Simulation summary

formula	symmetry	system	theory	remark	result
beta-trisilicon tetranitride	P6₃/m	substitutional tin on the silicon site, N_defect = 1E+20 cm-3, zero defect charge	HSE06 (partly with r²SCAN force constants) + T-matrix and Boltzmann transport	the same calculation in r2SCAN missed its lab check; this method makes the pure crystal's conductivity far too high	defect contribution to the mean phonon scattering rate at 2 THz 3.4 ns⁻¹; defect contribution to the mean phonon scattering rate at 3 THz 75 ns⁻¹; defect contribution to the mean phonon scattering rate at 4 THz 390 ns⁻¹; defect contribution to the mean phonon scattering rate at 6 THz 130 ns⁻¹; defect contribution to the mean phonon scattering rate at 8 THz 140 ns⁻¹; defect contribution to the mean phonon scattering rate at 12 THz 120 ns⁻¹
IGZO (ZnInGaO₄)	R3m	substitutional magnesium on the gallium site, ordered model, q = -1, n_def = 1×10²⁰ cm⁻³, without phonon-carrier scattering	r²SCAN + T-matrix and Boltzmann transport	this method missed its lab check on dopants that give free carriers; the defect's scattering is probably a little low; the real, disordered material conducts heat much less well	defect contribution to the mean phonon scattering rate at 0.5 THz 0.0057 ns⁻¹; defect contribution to the mean phonon scattering rate at 1 THz 0.082 ns⁻¹; defect contribution to the mean phonon scattering rate at 1.5 THz 0.39 ns⁻¹; defect contribution to the mean phonon scattering rate at 2 THz 1.1 ns⁻¹; defect contribution to the mean phonon scattering rate at 3 THz 14 ns⁻¹; defect contribution to the mean phonon scattering rate at 4 THz 11 ns⁻¹
β-Ga2O3	C2/m	vacancy on O's site, threefold (two octahedral Ga neighbors) O site, charge +2, no free-carrier scattering, 1e20 defects/cm³	PBEsol (partly with r²SCAN force constants) + T-matrix and Boltzmann transport	the same calculation in r2SCAN missed its lab check on dopants that give free carriers; the defect's scattering is probably a little low; a lower structure may have been missed; this charge state may not be the stable one	defect contribution to the mean phonon scattering rate at 1.5 THz 21 ns⁻¹; defect contribution to the mean phonon scattering rate at 2 THz 180 ns⁻¹; defect contribution to the mean phonon scattering rate at 3 THz 110 ns⁻¹; defect contribution to the mean phonon scattering rate at 4 THz 120 ns⁻¹; defect contribution to the mean phonon scattering rate at 6 THz 150 ns⁻¹
4H-carborundum	P6₃mc	zinc interstitial, 4H phase, 1 × 10^20 cm^-3 of defects with charge +2, ignoring phonon scattering by free carriers	PBEsol (partly with r²SCAN force constants) + T-matrix and Boltzmann transport	the same calculation in r2SCAN missed its lab check on dopants that give free carriers; the defect's scattering is probably a little low	defect contribution to the mean phonon scattering rate at 2 THz 0.68 ns⁻¹; defect contribution to the mean phonon scattering rate at 3 THz 5.5 ns⁻¹; defect contribution to the mean phonon scattering rate at 4 THz 45 ns⁻¹; defect contribution to the mean phonon scattering rate at 6 THz 210 ns⁻¹; defect contribution to the mean phonon scattering rate at 8 THz 110 ns⁻¹; defect contribution to the mean phonon scattering rate at 12 THz 130 ns⁻¹
ZB indium(III) phosphide	-	hydrogen interstitial, +1 charge state, 1 × 10²⁰ defects per cm³, excluding phonon scattering by free carriers	r²SCAN + T-matrix and Boltzmann transport	this method missed its lab check on dopants that give free carriers; the defect's scattering is probably a little low; rough, as an atom is too loosely held to be harmonic	defect contribution to the mean phonon scattering rate at 0.5 THz 0.24 ns⁻¹; defect contribution to the mean phonon scattering rate at 1 THz 14 ns⁻¹; defect contribution to the mean phonon scattering rate at 1.5 THz 79 ns⁻¹; defect contribution to the mean phonon scattering rate at 2 THz 44 ns⁻¹; defect contribution to the mean phonon scattering rate at 3 THz 37 ns⁻¹
cubic boron monoarsenide	-	arsenic vacancies, +1 charge state, 1 × 10²⁰ defects per cm³, excluding phonon scattering by free carriers	r²SCAN + T-matrix and Boltzmann transport	this method missed its lab check on dopants that give free carriers; a lower structure may have been missed; this charge state may not be the stable one	defect contribution to the mean phonon scattering rate at 1.5 THz 1.4 ns⁻¹; defect contribution to the mean phonon scattering rate at 2 THz 4.5 ns⁻¹; defect contribution to the mean phonon scattering rate at 3 THz 27 ns⁻¹; defect contribution to the mean phonon scattering rate at 4 THz 92 ns⁻¹; defect contribution to the mean phonon scattering rate at 6 THz 98 ns⁻¹; defect contribution to the mean phonon scattering rate at 8 THz 95 ns⁻¹
monoclinic hafnium dioxide	P2₁/c	substitutional vanadium on the hafnium site, +1 charge state, 1 × 10²⁰ defects per cm³, excluding phonon scattering by free carriers	PBEsol (partly with r²SCAN force constants) + T-matrix and Boltzmann transport	the same calculation in r2SCAN missed its lab check on dopants that give free carriers; the defect's scattering is probably a little low; the host's anharmonic force constants fit less well than usual	defect contribution to the mean phonon scattering rate at 1.5 THz 2.8 ns⁻¹; defect contribution to the mean phonon scattering rate at 2 THz 10 ns⁻¹; defect contribution to the mean phonon scattering rate at 3 THz 44 ns⁻¹; defect contribution to the mean phonon scattering rate at 4 THz 57 ns⁻¹; defect contribution to the mean phonon scattering rate at 6 THz 81 ns⁻¹; defect contribution to the mean phonon scattering rate at 8 THz 140 ns⁻¹
bixbyite indium sesquioxide	Ia-3	zinc interstitial, +2 charge state, 1 × 10²⁰ defects per cm³, excluding phonon scattering by free carriers	PBEsol (partly with r²SCAN force constants) + T-matrix and Boltzmann transport	the same calculation in r2SCAN missed its lab check on dopants that give free carriers; the defect's scattering is probably a little low	defect contribution to the mean phonon scattering rate at 0.5 THz 0.19 ns⁻¹; defect contribution to the mean phonon scattering rate at 1 THz 4.6 ns⁻¹; defect contribution to the mean phonon scattering rate at 1.5 THz 61 ns⁻¹; defect contribution to the mean phonon scattering rate at 2 THz 180 ns⁻¹; defect contribution to the mean phonon scattering rate at 3 THz 110 ns⁻¹; defect contribution to the mean phonon scattering rate at 4 THz 110 ns⁻¹
w-aluminium nitride	-	substitutional hydrogen on the nitrogen site, q = -2, H relaxed off-site to a vacancy–interstitial-like geometry, no electron–phonon scattering, defect density 1e20 cm⁻³	r²SCAN + T-matrix and Boltzmann transport	this method missed its lab check on dopants that give free carriers; the defect's scattering is probably a little low; its structure depends on the supercell's size	defect contribution to the mean phonon scattering rate at 2 THz 0.93 ns⁻¹; defect contribution to the mean phonon scattering rate at 3 THz 7.7 ns⁻¹; defect contribution to the mean phonon scattering rate at 4 THz 76 ns⁻¹; defect contribution to the mean phonon scattering rate at 6 THz 74 ns⁻¹; defect contribution to the mean phonon scattering rate at 8 THz 110 ns⁻¹; defect contribution to the mean phonon scattering rate at 12 THz 170 ns⁻¹
zinc-blende GeSi	F-43m	Au on Ge's site, ordered model, charge -1, no free-carrier scattering, 1e20 defects/cm³	r²SCAN + T-matrix and Boltzmann transport	this method missed its lab check on dopants that give free carriers; rough, as its electronic state depends on the k-points; the real, disordered material conducts heat much less well; sensitive to a small gap between the defect's levels	defect contribution to the mean phonon scattering rate at 0.5 THz 0.21 ns⁻¹; defect contribution to the mean phonon scattering rate at 1 THz 6.2 ns⁻¹; defect contribution to the mean phonon scattering rate at 1.5 THz 170 ns⁻¹; defect contribution to the mean phonon scattering rate at 2 THz 280 ns⁻¹; defect contribution to the mean phonon scattering rate at 3 THz 100 ns⁻¹; defect contribution to the mean phonon scattering rate at 4 THz 80 ns⁻¹
C	Fd-3m	Cu on C's site, neutral, 3 unpaired electrons, 1e20 defects/cm³	PBEsol (partly with r²SCAN force constants) + T-matrix and Boltzmann transport	the same calculation in r2SCAN missed its lab check; leaves out scattering by the defect's spin or reorientation; from a small supercell, whose images affect the defect strongly	defect contribution to the mean phonon scattering rate at 4 THz 2.1 ns⁻¹; defect contribution to the mean phonon scattering rate at 6 THz 77 ns⁻¹; defect contribution to the mean phonon scattering rate at 8 THz 300 ns⁻¹; defect contribution to the mean phonon scattering rate at 12 THz 53 ns⁻¹; defect contribution to the mean phonon scattering rate at 16 THz 100 ns⁻¹; defect contribution to the mean phonon scattering rate at 24 THz 100 ns⁻¹
MgO	Fm-3m	Cl on O's site, charge +1, no free-carrier scattering, 1e20 defects/cm³	r²SCAN + T-matrix and Boltzmann transport	this method missed its lab check on dopants that give free carriers; the defect's scattering is probably a little low	defect contribution to the mean phonon scattering rate at 2 THz 0.11 ns⁻¹; defect contribution to the mean phonon scattering rate at 3 THz 0.63 ns⁻¹; defect contribution to the mean phonon scattering rate at 4 THz 2.5 ns⁻¹; defect contribution to the mean phonon scattering rate at 6 THz 32 ns⁻¹; defect contribution to the mean phonon scattering rate at 8 THz 170 ns⁻¹; defect contribution to the mean phonon scattering rate at 12 THz 190 ns⁻¹
α-Al2O3	R-3c	interstitial Mg, charge +2, no free-carrier scattering, 1e20 defects/cm³	HSE06 (partly with r²SCAN force constants) + T-matrix and Boltzmann transport	the same calculation in r2SCAN missed its lab check on dopants that give free carriers; the defect's scattering is probably a little low	defect contribution to the mean phonon scattering rate at 2 THz 0.78 ns⁻¹; defect contribution to the mean phonon scattering rate at 3 THz 4.0 ns⁻¹; defect contribution to the mean phonon scattering rate at 4 THz 14 ns⁻¹; defect contribution to the mean phonon scattering rate at 6 THz 130 ns⁻¹; defect contribution to the mean phonon scattering rate at 8 THz 180 ns⁻¹; defect contribution to the mean phonon scattering rate at 12 THz 190 ns⁻¹